DFT results

Task: estimate the hybrid DFT (HSE06) result for K3Ag3SbAs (space group R3m).
Answer: onset of strong absorption (10 per μm) 2.268 eV, reflectance at 589 nm 30.39 %, refractive index at 589 nm 3.425, extinction coefficient at 589 nm 0.317, refractive index at 193 nm 0.928 and extinction coefficient at 193 nm 1.207

Q: What does SevenNet-0 (machine-learned potential) give for CoAgRu5 (space group R3m)?
A: The volume is 14.1 Å³ per atom.

Q: What does MACE-MPA-0 (machine-learned potential) give for TaNbRu2Ni4 (space group Pmm2)?
A: The bulk modulus is 240 GPa.

Task: estimate the PET-OMAD-S (machine-learned potential) result for Ga5AlN2As4 (space group Cm) ([001] axis strained uniaxially by +3%).
Answer: energy relative to the unstrained cell 5.498 meV/atom and uniaxial stress, positive in tension 3.329 GPa